First-principles data

Calculations on a substitutional scandium impurity at the niobium site (Sc_Nb) in B-Nb₂O₅ (under the most favourable growth conditions for the dopant, Δμ_Sc = -8.41 eV and Δμ_Nb = -7.36 eV relative to the elemental phases) with r²SCAN with HSE06 band edges (remark: not checked against measurements) yield a formation energy at the VBM for charge state 0 of 3.83 eV, a formation energy at the VBM for charge state -2 of 6.04 eV and a formation energy ΔEf with the Fermi level at the center of the bandgap of 1.98 eV.
Calculations on the reaction Ga(CH3)3(g) + NH2* → NH(Ga(CH3)2)* + CH4(g) (exchange with a surface group; the two bonds swap partners) at a surface Al atom on otherwise H-covered AlN(0001) (H on three top atoms in four, a neighbouring Al bears H, 1.00 nm² cell) with RPBE//r²SCAN+rVV10 (remark: not checked against measurements; a lower path may exist; the surface rearranged as it relaxed) yield a surface reaction barrier from the adsorbed reactant, E_act of 1.39 eV, a transition-state energy relative to the separated reactants of 1.68 eV, a reverse activation energy from the adsorbed products of 2.26 eV and an overall barrier height, largest energy difference between any state and a later, higher one, counting desorption of 1.68 eV.
With ωB97M-V//ωB97X-D3(BJ), we obtain for the gas-phase dissociation CF3CH=CHF⁺ → CF3 + CHF=CH⁺ (rearranged) (parent molecule: (E)-1,3,3,3-tetrafluoropropene) (remark: not checked against measurements) a dissociation energy at 0 K of 2.68 eV.
With DFT-r2SCAN, we obtain for the 24 non-hydroxyl O atoms (those within 4 Å of the defect) at an O vacancy holding two H (charge +2; as one H on metal and a hydroxyl; the missing O was bonded to 2 In, 1 Ga and 1 Zn; nearest metals Zn at 2.0 Å, Ga at 2.1 Å, In at 2.5 Å, In at 2.9 Å and Ga at 3.2 Å) in amorphous mixed oxide of indium, gallium and zinc in the atomic proportions 1:2:1 (remark: not checked against measurements; a learned potential made the glass; without the cell's charged background, about 0.2 eV higher per unit of positive charge) a mean initial-state O 1s core-level shift (CLS) in binding energy vs. the same atoms without the defect of 0.13 eV.
With r²SCAN+rVV10, we obtain for Pca2₁ ZrO₂ with 3.12% Mn on cation sites, compensated by vacancies on 1.56% of O sites (relaxed lattice parameters and positions (zero stress), one Zr₃₁MnO₆₃ SQS, no configurational averaging) (remark: not checked against measurements) an isotropic aggregate bulk modulus, (KV + KR)/2 of 206 GPa and a GH of 102 GPa.
Calculations on a substitutional chromium impurity at the aluminum site (Cr_Al) in ScAl₃ (Pm-3m) with DFT-r2SCAN yield an Ω_rel (supercell size: 216 sites) of 2.1 Å3, a d_min(defect–Al) of 2.84 Å, a Bader net charge of the chromium atom forming the defect of -0.16 e and a m_loc(Cr defect), sign relative to the total moment of the cell of 3.54 μ_B.
Calculations on the third transition state for Si–N bond cleavage by aqueous H₂PO₄⁻ in the silicon nitride cluster model Si(NHSiH₃)₂F-NHSiH₃ (3 further explicit waters, etchant at 1 mol/L, associative path; at this point: Si-N breaks) with B3LYP-D4/C-PCM yield an internuclear distance of the scissile Si–N bond to the leaving group of 2.805 Å and an absolute value of the imaginary frequency of 55 cm^-1.
With RPBE//rev-vdW-DF2, we obtain for the ring species cyclo[CH(SiCl₃)CHCHCHCH] adsorbed on Si-terminated PtSi(011), axes ordered b < a < c (remark: the same calculation in rev-vdW-DF2 missed its lab check on binding energies) a ΔG_ads (harmonic approximation, 200 °C, 10 Pa) of 0.58 eV, a ΔG_ads (harmonic approximation, 300 °C, 10 Pa) of 0.89 eV and a ΔG_ads (harmonic approximation, 400 °C, 10 Pa) of 1.20 eV.